Computed values

When IrPtSi2 [Pmn21] ((001) in-plane biaxial strain of +2%) is calculated with WC, the electronic density of states near the Fermi level (within about 0.2 eV) is 0.137 states/eV per atom.